Simulation summary

(2×2)-O_hcp/Ru(0001) at θ_O = 0.25, surface Ru atom (bonded to O and 9 Ru, and to Cl of the adsorbate; 1.1 Å below the adsorbate-free surface's top heavy atom; one of 4 alike) beside reacted SiCl4 (split into Cl2Si (on O and Ru) and 2 × Cl (on Ru)), adsorption density 0.99 nm⁻² / PBEsol ΔSCF on r²SCAN+rVV10 geometries (remark: its lab check passed, but had no case like this; other products may be lower) / binding energy of the Ru 3d5/2 photoemission line (zero at the Fermi level, calibrated using one measured line): 280.11 eV / Ru 3d5/2 BE shift from the substrate signal: 0.12 eV
clean RuAl(110) surface, surface Ru atom (bonded to 6 Al and 4 Ru, and to Cl and Mo of the adsorbate; 0.1 Å above the adsorbate-free surface's top heavy atom) beside reacted MoCl5 (split into Cl4Mo (on Al and Ru) and Cl (on Al and Ru)), adsorption density 1.00 nm⁻² / r²SCAN ΔSCF on r²SCAN+rVV10 geometries (remark: its lab check passed, but had no case like this; its calibration, in a metal, may not carry over; other products may be lower) / binding energy of the Ru 3d5/2 photoemission line (zero at the Fermi level, calibrated using one measured line): 278.76 eV